DFT results

Calculations on Cd substituting for Tc in VTc (space group Pm-3m) (1 in 16) with r²SCAN yield an energy of substitution of 2.43 eV.

Calculations on an yttrium atom occupying a hafnium lattice site (Y_Hf) in HfZrZn4 intermetallic (space group F-43m, no. 216) (1/4 substitution) with PET-OMat-S (machine-learned potential) yield an energy of substitution of -0.02 eV.